Simulation summary

With r²SCAN+D3(BJ), we obtain for Pd$_2$In (C2/m, no. 12) a density of states within about 0.4 eV of the Fermi level of 0.308 states/eV per atom.
Calculations on the $\mathrm{Pb_{Al}}$ defect (site 3 of 4) in ScHf$_3$Al$_8$ (P3m1, no. 156) (1 in 24) with MGGAC yield a density of states within about 0.4 eV of the Fermi level of 0.340 states/eV per atom.